DFT results

When vanadium substituting for Cr in tetragonal CrMnAl (I4mm, #107) (1 in 9) is calculated with hybrid DFT (HSE06), the substitution energy E_sub is -1.63 eV.
When a neutral F self-interstitial (F_i) in triclinic CsSnGaF6 (P1, #1) (27-atom cell) is calculated with HLE16, the net μ_spin per cell is 1 μ_B.
When an orthorhombic Mg5Sb(100) slab (Cmmm, #65) (4.4 Å film) is calculated with r2SCAN+D3(BJ), the computed band gap is 0.00 eV.
When a (111) thin film of DyAl3 (about 7 Å thick, with La for the outermost Dy) is calculated with DFT-PBEsol, the mean nearest-neighbour (NN) spacing is 2.837 Å, the geometric thickness (center to center of the outermost atoms) is 5.595 Å and the distance from a substituent to the closest unsubstituted atom of the slab is 3.016 Å.
We ran HSEsol on a trigonal ordered W0.5Mo0.5Ru3(10-10) slab (P-3m1, #164) (9.4 Å film) and found that its DOS near EF (about ±0.2 eV) is 0.589 states/eV per atom.
When a neutral As vacancy (V_As) (site 3 of 8) in monoclinic ordered Ga0.25Al0.75As (Cm, #8) (32-atom cell, from the pure elements) is calculated with DFT (LDA) (remark: doubtful: it includes the strain energy of another functional's geometry), the ΔEf is 3.79 eV.
When a hexagonal La3FeAl3Si2(10-10) slab (P-62m, #189) (12.2 Å film) is calculated with DFT (LDA) (remark: doubtful: it includes the strain energy of another functional's geometry), the surface energy per unit area is 1.21 J m-2.
When triclinic Au5Ag2In6Sb2 (P1, #1) is calculated with r2SCAN+SOC, the DOS near EF (about ±0.4 eV) is 0.303 states/eV per atom.
When a neutral In vacancy (V_In) in hexagonal Ti3Rh2In3 (P-62m, #189) (24-atom cell) is calculated with DFT (r2SCAN), the mean outward relaxation of the nearest neighbours around the defect is -0.015 Å and the maximum atomic displacement in the host lattice is 0.120 Å.
We ran hybrid DFT (HSE06) on a (001) thin film of BaRhIn2 (about 8 Å thick) and found that its computed band gap is 0.00 eV.
When YZnGa3 (I4mm) is calculated with hybrid DFT (HSE06) (remark: doubtful: it includes the strain energy of another functional's geometry), the ΔEf is -0.45 eV/atom.
When an orthorhombic MgCdZnTe3(010) slab (Imm2, #44) (11.2 Å film) is calculated with DFT-PBEsol, the electron affinity (EA) is 3.66 eV.
When an orthorhombic platinum monosilicide(110) slab (Pnma, #62) (9.1 Å film) is calculated with DFT-PBEsol, the DOS near EF (about ±0.2 eV) is 0.338 states/eV per atom.
We ran r2SCAN+SOC on rhombohedral Ba2Pt6BSb (R-3m, #166) and found that its DOS near EF (about ±0.4 eV) is 0.425 states/eV per atom.
We ran hybrid DFT (HSE06) on neutral O at an interstitial site (O_i) in cubic BaSr3Pd (Pm-3m, #221) (35-atom cell) and found that its DOS near EF (about ±0.4 eV) is 0.666 states/eV per atom.
When the (100) surface of BaPt2Al2 (I4/mmm) (8.5 Å film) is calculated with DFT (r2SCAN), the computed band gap is 0.00 eV.